Calculated properties

When V8N [P42/mnm] is calculated with PET-OMAD-S (machine-learned potential), the volume is 12.1 Å³/atom.
When HgZnAu4Ge2S8 [Pm] is calculated with PET-OMAD-S (machine-learned potential), the volume is 21.4 Å³/atom.
We ran SOGGA11 on BaMnNiP2 [I-4m2] and found that its volume is 19.0 Å³/atom.
We ran HSE06 on Mo5Nb [C2/m] and found that its volume is 15.7 Å³/atom.
We ran r2SCAN on In2Mg6N [Fm-3m] and found that its volume is 19.2 Å³/atom.
We ran PBEsol on Zn6HgCdTe7Se [Cm] and found that its volume is 28.8 Å³/atom.
We ran HSE06 on MgSr2Sb2 [Cmc21] and found that its volume is 34.2 Å³/atom.
When RbI2 [I4/mmm] is calculated with LDA, the volume is 43.7 Å³/atom.
We ran r2SCAN on AlYLa2O6 [P21/c] and found that its volume is 13.1 Å³/atom.
When Cd2PbRb2Se4 [C2/m] is calculated with PET-OMAD-S+D3(BJ) (machine-learned potential), the volume is 28.5 Å³/atom.
When GaRhIrCa2 [C2] is calculated with HSE06, the volume is 20.4 Å³/atom.
When NiRhSi2Ge2 [Cm] is calculated with PBEsol, the volume is 15.0 Å³/atom.